{"compound": "a 6-atom Mg cluster on monolayer MoTe2", "system": "unreacted with the surface", "method": "GGA-PBEsol", "remark": "the same calculation in r2SCAN+rVV10 missed its lab check", "energy of the heaped or upright form relative to the flat-lying form [eV]": 0.09}
{"compound": "supported In4 cluster on low-cristobalite SiO2(101) covered with OSiMe3 at 2.4 groups/nm² and OH at 2.4 groups/nm²", "system": "before reaction with the surface", "method": "HSE06+D3(BJ)//r2SCAN+rVV10", "remark": "the same calculation in r2SCAN+rVV10 missed its lab check; may include a change of the surface itself; an atom lies within the surface; the flat form isn't level", "energy of the heaped or upright form relative to the flat-lying form [eV]": -0.31}
{"compound": "Bi4/MoS2 monolayer, freestanding, with 1 in 16 top S atoms vacant", "system": "before reaction with the surface", "method": "r2SCAN+rVV10 in VASP", "remark": "this method missed its lab check; only one of the forms has an atom in the vacancy", "energy of the heaped or upright form relative to the flat-lying form [eV]": -2.03}
{"compound": "supported 3-atom Mn cluster on hydroxylated m-HfO2(-111) bearing 2.3 terminal and 2.3 bridging OH groups per square nanometre", "system": "before reaction with the surface", "method": "r2SCAN+rVV10", "remark": "this method missed its lab check", "energy of the heaped or upright form relative to the flat-lying form [eV]": 0.75}
{"compound": "Pd_6 cluster on the clean TiC(100) surface", "system": "before reaction with the surface", "method": "GGA-PBEsol", "remark": "the same calculation in r2SCAN+rVV10 missed its lab check", "energy of the heaped or upright form relative to the flat-lying form [eV]": 0.30}
{"compound": "a 5-atom Sn cluster on Si(100)-(2×1), with one H on each dimer atom", "system": "unreacted with the surface", "method": "r2SCAN+rVV10", "remark": "this method missed its lab check; rests on an intact structure that is metastable against reacting with the surface; the flat form isn't level", "energy of the heaped or upright form relative to the flat-lying form [eV]": -0.97}
{"compound": "4-atom Mg cluster on bare Ta-terminated θ-TaN(0001)", "system": "before reaction with the surface", "method": "r2SCAN+rVV10", "remark": "this method missed its lab check; the slab's magnetism may be an artefact; the heaped form may be barely stable, or a saddle", "energy of the heaped or upright form relative to the flat-lying form [eV]": 1.65}